Calculated properties

formula & space group & system & method & result \\
\hline
O1-TiLiS$_2$ & - & spin-paired calculation & DFT-r2SCAN & energy of formation -1.63 eV per atom \\
KTl$_2$CO$_3$Cl & P6$_3$/mmc & - & r²SCAN+rVV10 & density 5.78 g/cm³; energy above competing phases 7 meV/atom; cohesive energy 4.40 eV/atom \\